We ran HSE06 on r²SCAN geometries on an O atom (bonded to 1 In and 2 Ga; 2.37 Å from the defect) at interstitial H (charge -1; as a hydroxyl; nearest metals Ga at 2.4 Å, Zn at 2.4 Å, Ga at 2.5 Å, Ga at 2.5 Å and In at 2.8 Å) in amorphous phase of In-Ga-Zn-O with 1:4:1 cation stoichiometry (remark: such values missed their lab check; a learned potential made the glass; metals trap two of the electrons, and in HSE06 such forms are almost never as stable as charge +1) and found that its ¹⁷O quadrupole coupling constant (C_Q) is 5.41 MHz.